{"formula": "ReCr5 intermetallic", "sg": "P2/m, no. 10", "xc": "r2SCAN", "remark": "doubtful", "ρ [g/cm3]": 9.594, "mean nearest-neighbour distance [Å]": 2.546, "mean interatomic distance between rhenium and its 8 nearest neighbouring atoms [Å]": 2.565}
{"formula": "MgLu2Ag intermetallic", "sg": "Fm-3m, no. 225", "xc": "r2SCAN", "ρ [g/cm3]": 8.452, "mean nearest-neighbour distance [Å]": 3.133, "lattice constant a [Å]": 7.236, "Lu-site bond length averaged over the 8 nearest neighbours [Å]": 3.133}
{"formula": "Mo6PtRh intermetallic", "sg": "Pm-3, no. 200", "xc": "PBEsol", "ρ [g/cm3]": 12.00, "mean nearest-neighbour distance [Å]": 2.529, "lattice constant a [Å]": 4.945, "Rh-site bond length averaged over the 12 nearest neighbours [Å]": 2.759}
{"formula": "ordered SnZr0.5Ti0.5S2Se2", "sg": "C2/m, no. 12", "xc": "r²SCAN+D3(BJ)", "ρ [g/cm3]": 4.791, "mean nearest-neighbour distance [Å]": 2.551, "lattice constant a [Å]": 12.11, "cell parameter along the b axis [Å]": 7.324, "cell length c [Å]": 8.687, "interaxial angle β in the conventional cell [degrees]": 132.4}
{"formula": "W2TiAl", "sg": "P42/mmc", "xc": "r2SCAN", "ρ [g/cm3]": 11.84, "mean nearest-neighbour distance [Å]": 2.558, "lattice constant a [Å]": 5.038, "cell length c [Å]": 4.892, "Ti-site bond length averaged over the 2 nearest neighbours [Å]": 2.446}
{"formula": "BaPdNiAl intermetallic", "sg": "R3m, no. 160", "xc": "r2SCAN", "ρ [g/cm3]": 6.034, "mean nearest-neighbour distance [Å]": 2.683, "lattice constant a [Å]": 4.311, "cell length c [Å]": 16.90, "Al-site bond length averaged over the 6 nearest neighbours [Å]": 2.521}
{"formula": "Hg2SiSe3S", "sg": "P1, no. 1", "xc": "r2SCAN", "ρ [g/cm3]": 6.419, "mean nearest-neighbour distance [Å]": 2.343, "lattice constant a [Å]": 5.650, "cell parameter along the b axis [Å]": 5.666, "cell length c [Å]": 6.884, "⟨d_NN⟩ for S [Å]": 2.128}
{"formula": "nickel aluminum germanide (Ni4Al3Ge)", "sg": "Im-3m, no. 229", "xc": "r2SCAN", "ρ [g/cm3]": 6.833, "mean nearest-neighbour distance [Å]": 2.484, "lattice constant a [Å]": 5.736, "mean interatomic distance between aluminum and its 8 nearest neighbouring atoms [Å]": 2.484, "mean interatomic distance between germanium and its 8 nearest neighbouring atoms [Å]": 2.484}
{"formula": "Cs3F2I", "sg": "P-3m1, no. 164", "xc": "HSE06", "ρ [g/cm3]": 4.338, "mean nearest-neighbour distance [Å]": 3.218, "lattice constant a [Å]": 4.604, "cell length c [Å]": 11.75, "F-site bond length averaged over the 6 nearest neighbours [Å]": 3.113}
{"formula": "CuAu-ordered silver indium selenide", "sg": "P-4m2, no. 115", "xc": "r2SCAN", "ρ [g/cm3]": 5.640, "mean nearest-neighbour distance [Å]": 2.625, "lattice constant a [Å]": 4.215, "cell length c [Å]": 6.309, "In-site bond length averaged over the 4 nearest neighbours [Å]": 2.618, "measured": "AgInSe2 (chalcopyrite, I-42d): density 5.81 g/cm³ (X-ray)"}
{"formula": "ZnCd2SSe2", "sg": "P3m1, no. 156", "xc": "r2SCAN", "ρ [g/cm3]": 6.435, "mean nearest-neighbour distance [Å]": 2.710, "lattice constant a [Å]": 3.869, "cell length c [Å]": 9.557, "Zn-site bond length averaged over the 6 nearest neighbours [Å]": 2.648}
{"formula": "potassium beryllium antimonide (KBeSb)", "sg": "P-6m2, no. 187", "xc": "r2SCAN", "ρ [g/cm3]": 3.375, "mean nearest-neighbour distance [Å]": 2.838, "lattice constant a [Å]": 4.215, "cell length c [Å]": 5.432, "Sb-site bond length averaged over the 3 nearest neighbours [Å]": 2.434}
{"formula": "MgGa2SiSb4", "sg": "I-42m", "xc": "r2SCAN", "ρ [g/cm3]": 4.765, "mean nearest-neighbour distance [Å]": 2.636, "lattice constant a [Å]": 6.239, "cell length c [Å]": 12.15, "Sb-site bond length averaged over the 4 nearest neighbours [Å]": 2.680}
{"formula": "magnesium cadmium sulfide (Mg2CdS3)", "sg": "Cc, no. 9", "xc": "HSE06", "ρ [g/cm3]": 3.021, "mean nearest-neighbour distance [Å]": 2.465, "lattice constant a [Å]": 7.021, "cell parameter along the b axis [Å]": 12.16, "cell length c [Å]": 7.026, "interaxial angle β in the conventional cell [degrees]": 109.5}
{"formula": "In5P2Sb3", "sg": "R3m", "xc": "r2SCAN", "ρ [g/cm3]": 5.312, "mean nearest-neighbour distance [Å]": 2.670, "lattice constant a [Å]": 4.452, "cell length c [Å]": 54.71, "In-site bond length averaged over the 4 nearest neighbours [Å]": 2.732}
{"formula": "AuAgAl2", "sg": "P4/mmm", "xc": "r2SCAN", "ρ [g/cm3]": 9.116, "mean nearest-neighbour distance [Å]": 2.781, "lattice constant a [Å]": 3.388, "cell length c [Å]": 5.696, "Au-site bond length averaged over the 8 nearest neighbours [Å]": 2.776}
{"formula": "V2Cu intermetallic", "sg": "Fmmm, no. 69", "xc": "PBEsol", "ρ [g/cm3]": 7.414, "mean nearest-neighbour distance [Å]": 2.468, "lattice constant a [Å]": 3.124, "cell parameter along the b axis [Å]": 3.821, "cell length c [Å]": 12.41, "Cu-site bond length averaged over the 12 nearest neighbours [Å]": 2.629}
{"formula": "rubidium bismuth selenide (Rb3BiSe4)", "sg": "I-43m, no. 217", "xc": "HSE06", "ρ [g/cm3]": 4.297, "mean nearest-neighbour distance [Å]": 2.915, "lattice constant a [Å]": 8.452, "Bi-site bond length averaged over the 4 nearest neighbours [Å]": 2.591}
{"formula": "magnesium silver phosphide (MgAgP)", "sg": "P4/nmm, no. 129", "xc": "r2SCAN", "ρ [g/cm3]": 5.128, "mean nearest-neighbour distance [Å]": 2.613, "lattice constant a [Å]": 3.957, "cell length c [Å]": 6.747, "Ag-site bond length averaged over the 12 nearest neighbours [Å]": 2.856}
{"formula": "nickel aluminum boride (Ni8Al3B)", "sg": "P422, no. 89", "xc": "r2SCAN", "ρ [g/cm3]": 6.996, "mean nearest-neighbour distance [Å]": 2.204, "lattice constant a [Å]": 5.238, "cell length c [Å]": 4.855, "Ni-site bond length averaged over the 6 nearest neighbours [Å]": 2.363}
{"formula": "Sc2CdGa intermetallic", "sg": "Fm-3m, no. 225", "xc": "r2SCAN", "ρ [g/cm3]": 5.597, "mean nearest-neighbour distance [Å]": 2.971, "lattice constant a [Å]": 6.860, "Cd-site bond length averaged over the 8 nearest neighbours [Å]": 2.971}
{"formula": "manganese platinum hydride (MnPtH6)", "sg": "R-3, no. 148", "xc": "HSE06", "ρ [g/cm3]": 6.145, "mean nearest-neighbour distance [Å]": 1.674, "lattice constant a [Å]": 4.503, "cell length c [Å]": 11.82, "H-site bond length averaged over the 2 nearest neighbours [Å]": 1.805}
{"formula": "ordered In0.2Ga0.8Sb0.4P0.6", "sg": "Cm, no. 8", "xc": "r2SCAN", "ρ [g/cm3]": 4.957, "mean nearest-neighbour distance [Å]": 2.446, "lattice constant a [Å]": 21.22, "cell parameter along the b axis [Å]": 4.106, "cell length c [Å]": 5.828, "interaxial angle β in the conventional cell [degrees]": 105.6}
{"formula": "V6TaMo intermetallic", "sg": "P4/mmm, no. 123", "xc": "r2SCAN", "ρ [g/cm3]": 8.539, "mean nearest-neighbour distance [Å]": 2.626, "lattice constant a [Å]": 4.302, "cell length c [Å]": 6.121, "Ta-site bond length averaged over the 8 nearest neighbours [Å]": 2.668}
{"formula": "kesterite Ag2ZnGeS4", "xc": "r2SCAN", "ρ [g/cm3]": 4.659, "mean nearest-neighbour distance [Å]": 2.327, "lattice constant a [Å]": 5.743, "cell length c [Å]": 10.42, "Ge-site bond length averaged over the 4 nearest neighbours [Å]": 2.234, "measured": "Ag2ZnGeS4 (tetragonal): density 4.6799 g/cm³ (calculated from X-ray cell)"}
{"formula": "Nb6AlGa", "sg": "Pm-3", "xc": "r2SCAN", "ρ [g/cm3]": 7.856, "mean nearest-neighbour distance [Å]": 2.637, "lattice constant a [Å]": 5.171, "Al-site bond length averaged over the 12 nearest neighbours [Å]": 2.883}
{"formula": "YScB4", "sg": "P6/mmm", "xc": "r2SCAN", "ρ [g/cm3]": 4.433, "mean nearest-neighbour distance [Å]": 2.112, "lattice constant a [Å]": 3.215, "cell length c [Å]": 7.409, "Sc-site bond length averaged over the 12 nearest neighbours [Å]": 2.543}
{"formula": "silver iron vanadium sulfide (Ag2FeVS4)", "sg": "Amm2, no. 38", "xc": "PBEsol", "remark": "not the ground state", "ρ [g/cm3]": 4.715, "mean nearest-neighbour distance [Å]": 2.283, "lattice constant a [Å]": 7.482, "cell parameter along the b axis [Å]": 7.461, "cell length c [Å]": 11.38, "V-site bond length averaged over the 4 nearest neighbours [Å]": 2.217}
{"formula": "scandium(III) sulfide (Sc2S3)", "sg": "Immm, no. 71", "xc": "r2SCAN", "ρ [g/cm3]": 2.859, "mean nearest-neighbour distance [Å]": 2.566, "lattice constant a [Å]": 3.678, "cell parameter along the b axis [Å]": 5.131, "cell length c [Å]": 11.45, "S-site bond length averaged over the 4 nearest neighbours [Å]": 2.578, "measured": "Sc2S3 (Fddd): density 2.91 g/cm³"}
{"formula": "TaS2", "sg": "R-3m", "xc": "rVV10", "ρ [g/cm3]": 6.668, "mean nearest-neighbour distance [Å]": 2.498, "lattice constant a [Å]": 3.404, "cell length c [Å]": 18.24, "Ta-site bond length averaged over the 6 nearest neighbours [Å]": 2.498, "measured": "TaS2 (trigonal): density 7.16 g/cm³ (powder, x-ray diffraction)"}
{"formula": "w-boron nitride", "sg": "P63mc, no. 186", "xc": "r²SCAN+rVV10", "ρ [g/cm3]": 3.503, "mean nearest-neighbour distance [Å]": 1.559, "lattice constant a [Å]": 2.542, "cell length c [Å]": 4.205, "shortest interatomic distance involving B [Å]": 1.559, "measured": "density 3.49 g/cm³ (wurtzite, calculated from X-ray data), a = 2.55, c = 4.213 Å (w-BN, 298 K, X-ray structural analysis)"}
{"formula": "IrPt3Sn8 intermetallic", "sg": "Pm-3m, no. 221", "xc": "r2SCAN", "ρ [g/cm3]": 10.74, "mean nearest-neighbour distance [Å]": 2.774, "lattice constant a [Å]": 6.440, "mean interatomic distance between platinum and its 8 nearest neighbouring atoms [Å]": 2.796, "mean interatomic distance between iridium and its 8 nearest neighbouring atoms [Å]": 2.766}